gadolinium-doped Ga0.75Sc0.25N, rocksalt phase, doping level 4.17% of cation sites, stress-free, one quasi-random Ga34Sc12Gd2N48 cell; r²SCAN+rVV10 (remark: not checked against measurements); a-axis lattice parameter: 4.331 Å
Si(111):H, one H on each top Si atom, after substituting I for 5.2 H per nm², removal of one surface atom as SiI2(g), 1.15 nm² cell; r²SCAN+rVV10 (remark: not checked against measurements; an upper bound); ΔE_removal at the most favorable site found, with any ligands drawn from the surface: 6.06 eV
single-layer GeSe with the SnS-type structure, at -2% strain along the zigzag axis with the other axis held, uniform polarization reversal at fixed lattice; HSE06 on r²SCAN+rVV10 geometries (remark: not checked against measurements; not at this method's own saddle); polarization switching barrier: 380.97 meV per 4-atom cell
amorphous mixed oxide of indium, gallium and zinc in the atomic proportions 10:1:1, O atom (bonded to 3 In; to 4 In without the defect; 3.20 Å from the defect) at an O vacancy (charge +2; the missing O was bonded to 2 In and 1 Ga; nearest metals In at 2.0 Å, In at 2.2 Å, Ga at 2.3 Å, In at 3.6 Å and Zn at 3.8 Å); r2SCAN meta-GGA (remark: such values missed their lab check; a learned potential made the glass; includes a lasting rearrangement of the glass); ¹⁷O quadrupolar coupling constant C_Q: 4.63 MHz; electric-field-gradient (EFG) asymmetry η: 0.59
*CH3CH(CH3)NH → *CH3CH(CH3)N + *H on the Ni/Si-terminated NiSi(111) facet; optB88-vdW//rev-vdW-DF2 (remark: not checked against measurements); energy change of the surface reaction, each species adsorbed on its own: -0.36 eV
molecular O2 interstitial defect in a-InGaZnO4, at a site beside a void where it rests at charge 0 as a triplet O2 molecule, with O bonded to no metal, and O bonded to no metal, Fermi level at the conduction band minimum, against O2 gas; HSE06 hybrid DFT (remark: a learned potential made the glass; not checked against measurements, and a related check on crystals missed; without dispersion; one site in one model; includes a lasting rearrangement of the glass); formation energy in charge state 0: 1.22 eV
(0001) face of beta-Si3N4 carrying 6.0 NH2 and 6.0 NH groups per square nanometer, etch step (*N)2(*NH)SiCl + HF(g) → (*N)2(*NH)SiF + HCl(g) (HF replacing Cl), 1.50 nm² cell; RPBE//r²SCAN+rVV10 (remark: not checked against measurements); initial-state adsorption energy E_ad (negative for binding): -0.26 eV; reaction energy ΔE_r (free reactants → free products): -0.68 eV; reaction energy before product desorption (relative to isolated reactants): -0.74 eV; desorption energy of the gas-phase product: 0.07 eV
2H-aluminum nitride, Si(i) defect, in the lowest form on its migration path; r2SCAN meta-GGA (remark: depends on the cell's size; a rival form or path lies close; an unsure charge correction; not checked against measurements); Ω_rel for q = +4 with E_F at the valence-band maximum: 7.9 Å³; relaxation volume of the defect with charge +4, electron chemical potential at the CBM: 34.9 Å³
copper (space group Fm-3m), Ru impurity on the (111) surface, unreconstructed, with the B step (close-packed, with a triangular microfacet), on the vicinal (332) surface with terraces 11.7 Å wide, one Ru per 7.6 Å of step, with Ru in place of a top-layer Cu atom in the terrace's middle; DFT (PBEsol); height relative to the unrelaxed terrace: -0.06 Å; minimum Ru-Cu distance: 2.50 Å
B-niobium pentoxide, Ga(Nb) defect; r²SCAN with HSE06 band edges + a polaron self-interaction correction (remark: a charge may not be stable; the host's gap is unsure; the carriers probably lie mostly on the host's atoms); (0/-) defect level above the top of the valence band: 1.05 eV; (0/-) defect level below the bottom of the conduction band: 3.01 eV; (-/2-) defect level above the top of the valence band: 1.15 eV; (-/2-) defect level below the bottom of the conduction band: 2.92 eV
α-quartz silica (space group P3221), C(O)-P(Si) complex, charge +1, C1 symmetry, atom: the defect's P, with 3 O and 1 C as neighbours; r2SCAN meta-GGA; maximum eigenvalue of the atom's 3×3 on-site Hessian block (all other atoms frozen): 62.3 eV/Å²; on-site force constant along the intermediate principal axis (all other atoms fixed): 59.3 eV/Å²; smallest eigenvalue of the on-site force-constant matrix with all other atoms held fixed: 52.2 eV/Å²
amorphous Ga-Zn oxide (Ga:Zn = 5:1), Ga atom (bonded to 5 O and 1 H; to 4 O without the defect; 1.84 Å from the defect) at an O vacancy holding one H (charge +1; as H on metal; the missing O was bonded to 3 Ga; nearest metals Ga at 1.8 Å, Ga at 2.0 Å, Ga at 2.0 Å, Zn at 3.2 Å and Ga at 3.4 Å); r2SCAN meta-GGA (remark: not checked against measurements; a learned potential made the glass; includes a lasting rearrangement of the glass; without the cell's charged background, about 0.2 eV higher per unit of positive charge; with the core hole its sign may differ); initial-state chemical shift of the Ga 1s binding energy from its mean in the defect-free film: 0.43 eV; initial-state contribution to the Ga 1s binding energy shift, referenced to the same atom with no defect present: 0.53 eV
atomic Br adlayer on Si-terminated tetragonal MoSi2(112), 1.24 nm² cell; optB88-vdW//rev-vdW-DF2 (remark: not checked against measurements); ΔE_f per adsorbate at 0.8 nm^-2 vs. Br2(g), mean: -2.04 eV; ΔE_f per adsorbate at 3.2 nm^-2 vs. Br2(g), mean: -1.96 eV; ΔE_f per adsorbate at 4.8 nm^-2 vs. Br2(g), mean: -1.90 eV
polar orthorhombic (Pca2_1) Hf0.5Zr0.5O2, Gd on 6.25% of cation sites, Ti on 3.12% of cation sites, compensating O vacancies on 1.56% of O sites, stress-free, one quasi-random Zr15Hf14Gd2TiO63 cell, uniform polarization reversal with oxygen crossing the cation planes, through Pbcm; DFT (PBEsol) (remark: not checked against measurements); polarization reversal barrier: 137.9 meV per formula unit; ΔE between final and initial polarization states, E_final − E_initial, with dopants kept on their original sites: 8.3 meV per formula unit; spontaneous polarization P_s (half the switched charge along c): 67.3 μC/cm2
an O vacancy near the interface of amorphous HfO2 on monolayer WSe2, 3.5 Å into the amorphous HfO2 from interface 2, at a site bonded to 4 Hf; HSE06+D3(BJ) (remark: one site in one model; shallow levels aren't counted; a lower structure may be missing); most stable charge state from VBM to CBM of ML WSe2: 2 e
monoclinic hafnium oxide, Hf(i) defect, charge +2, atom: O with 4 Hf at 2.11 to 2.22 Å, 2.1 Å from the defect; r²SCAN ΔSCF (remark: such values missed their lab check); O 1s XPS chemical shift vs. the equivalent site in the defect-free crystal: 0.84 eV; O 1s binding energy minus its site-averaged value in the defect-free lattice: 0.59 eV; initial-state component of the oxygen 1s XPS chemical shift, referenced to the same crystallographic site in the defect-free host: 1.00 eV; screening contribution to the O 1s binding-energy shift with respect to the corresponding site in the pristine crystal: -0.16 eV
SiBr4 on the hydroxylated (0001) face of alpha-phase Al2O3 bearing 15.3 bridging OH nm⁻², coverage 0.73 per nm², intact; r²SCAN+rVV10; shortest O-H···Br hydrogen bond length, from surface H to acceptor Br: 2.66 Å; largest Br-Si bond length change upon adsorption: 0.008 Å
an O vacancy with added S near the interface of amorphous SiO2 on amorphous InGaZnO4 (model 2), 0.4 Å into the amorphous SiO2 from interface 1; HSE06 hybrid DFT (remark: one site in one model; includes a wider rearrangement of the stack; not checked against measurements); passivation reaction energy (negative if exothermic) exchanging atoms with orthorhombic S8 (Fermi level at mid-gap of amorphous InGaZnO4): -0.89 eV; ΔE for passivation by H2S with H2 released, negative if exothermic, E_F at mid-gap of a-InGaZnO4: -0.47 eV
a-InGaZnO (In:Ga:Zn = 4:1:1) with one O atom replaced by Cl, mean over sites, Fermi level at the conduction band minimum, against ½Cl2 and ½O2; HISS (remark: a learned potential made the glass; not checked against measurements; some sites trap no further electrons); formation energy in charge state +1: 2.12 eV
H2O on the unpassivated (10-10) face of wurtzite ZnO, coverage 0.75 per nm², intact; r²SCAN+rVV10; adsorption energy E_ads (negative = exothermic): -1.28 eV
unsupported (011) nanosheet comprising 8 cationic layers of orthorhombic Pca21-Hf0.5Zr0.5O2, polar axis c, Hf and Zr in alternate planes, with 2 H2O taken up on each face per 37 Å² cell; r²SCAN+rVV10 (remark: not checked against measurements; it may have no barrier to the lower form; only metastable); mean d(M–O_2c) at the P⁻ surface: 2.04 Å; mean atoms-in-molecules (AIM) charge per O atom bonded to 2 cations at the negative (P−) polar face: -1.29 e; mean d(M–O_3c) at the P⁻ surface: 2.09 Å; mean atoms-in-molecules (AIM) charge per O atom bonded to 3 cations at the negative (P−) polar face: -1.30 e; mean bond distance to the cation for 1-coordinate OH on the negatively polarised face: 2.06 Å; mean Bader charge on OH bonded to 1 cation at the negative polar face: -0.68 e
reaction Ti(CH3)2Cp2(g) + 2 SiH2I2(g) → TiSi2(s) + 12/5 CpH(g) + 4/5 H2(g) + 4 HI(g); ωB97M(2) with measured sublimation enthalpies and rev-vdW-DF2's formation energy of the solid (remark: the same calculation in ωB97M-V missed its lab check); ΔH_298K for the reaction: 3.37 eV
Ru(0001), with a quarter layer of O in hcp hollows (2×2), C atom (bonded to H, 2 C and Ru; one of 5 alike) of intact adsorbed (2,4-dimethylpentadienyl)(ethylcyclopentadienyl)ruthenium, coverage 0.99 per nm²; PBEsol ΔSCF on r²SCAN+rVV10 geometries (remark: not checked against measurements); core-level C 1s binding-energy shift (relative to C bonded to H, 2 C and Ru in gaseous Ru(EtCp)(dmpd), 1.43, 1.43 and 2.18 Å from its heavy neighbours, after adding the adsorbate-free surface's work function): 0.31 eV
Li + Y system (two neutral atoms in free space), lowest electronic state found, relative to the separate atoms; scalar-relativistic r²SCAN (remark: not checked against measurements); interaction energy ΔE_int at 0.8 Å: 72.89 eV; interaction energy ΔE_int at 0.9 Å: 48.83 eV; interaction energy ΔE_int at 1 Å: 32.80 eV; interaction energy ΔE_int at 1.1 Å: 21.98 eV; interaction energy ΔE_int at 1.2 Å: 14.72 eV; interaction energy ΔE_int at 1.3 Å: 9.909 eV
H loss from cyclo[CH2CH2CH2CH2CH2]* to the surface, giving cyclo[CH2CH2CH2CH2CH]* + H*, on Rh(111); RPBE//rev-vdW-DF2 (remark: not checked against measurements); energy change of the surface reaction, each species adsorbed on its own: 0.35 eV
TiRuP (space group P-62m), r2SCAN structure; HSE06 + Boltzmann transport with a constant relaxation time (remark: the same calculation in r2SCAN missed its lab check on Hall coefficients for a constant mean free path; a component's sign depends on the scattering that is assumed; so anisotropic that a polycrystal's value can lie far from the mean); weak-field ordinary Hall coefficient at 295 K with the magnetic field along the a axis: 2.76 ×10⁻¹⁰ m³/C; ordinary weak-field Hall coefficient at 295 K with the field along the c axis (negative for electron-like carriers): 12.5 ×10⁻¹⁰ m³/C; orientation-averaged normal Hall coefficient at 295 K (low field, negative for n-type conduction): 6.00 ×10⁻¹⁰ m³/C
diffusion of the Al self-interstitial along the coincidence interface of Al3Sc(111) with two sheets of graphene, matched at 3:16 surface cells, rotated by 30°, graphene strained by 1.8% and 1.8%; RPBE+D4 (remark: the same calculation in r2SCAN missed its lab check; an idealized interface; its dispersion energy is unsure); segregation energy relative to the same defect in bulk Al3Sc (negative = favourable): -2.71 eV
interstitial carbon at an asymmetric grain boundary in bcc molybdenum (Σ23, 40.5°, (5 -14 3)∥(-5 -13 6)), site ranked 2 of 82 from the most stable by a learned potential, 0.66 solute atoms per nm²; PBEsol + Landauer transport (remark: the same calculation in r2SCAN missed its lab check on pure metals' clean boundaries); increase in resistance-area product over the clean boundary: 0.069 fΩ m²; AR: 0.960 fΩ m²; mean reflection coefficient for electrons arriving from the (5 -14 3) grain: 54.9 %; mean reflection coefficient for electrons arriving from the (-5 -13 6) grain: 54.4 %; area-normalised Landauer conductance, G/A: 0.5694 ×10¹⁵ S/m²
an extra Li atom in hydrogenated amorphous silicon carbonitride (SiCN:H) with 39% H, mean over cells' lowest sites; r²SCAN+rVV10 on r²SCAN geometries (remark: not checked against measurements; the glass is a bond-switching model; charge or spin leaves the guest in some cells); (+/0) defect level above the top of the valence band: 2.72 eV
InAs (F-43m) with C on 1.56% of the As sites (2.8×10²⁰ cm⁻³), periodic array of neutral dopants, at the undoped r2SCAN+rVV10 lattice, no spin-orbit coupling; r2SCAN meta-GGA (remark: not checked against measurements); ratio of free-hole concentration to dopant concentration: 1
SiBrCl adsorbed on Si-terminated t-WSi2(112); rev-vdW-DF2 (remark: this method missed its lab check); formation energy w.r.t. HCl(g) + SiH4(g) + HBr(g) + H2(g): -2.46 eV
free-standing monolayer 2H-WS2 with a vacancy on the W site and an adjacent adsorbed H atom; dielectric-dependent range-separated hybrid r²SCAN (remark: such values missed their lab check); (+/0) defect level above the top of the valence band: 0.61 eV; (+/0) defect level below the bottom of the conduction band: 2.32 eV; defect level ε(+1/0) with respect to the vacuum level: -5.82 eV; (0/-) defect level above the top of the valence band: 1.62 eV; (0/-) defect level below the bottom of the conduction band: 1.31 eV; defect level ε(0/-1) with respect to the vacuum level: -4.81 eV